{"compound": "Be2PI", "space_group": "#59", "method": "r²SCAN+rVV10", "mass density [g cm⁻³]": 3.57, "energy above the lowest-energy combination of other phases [meV/atom]": 64, "cohesive energy per atom [eV/atom]": 3.58}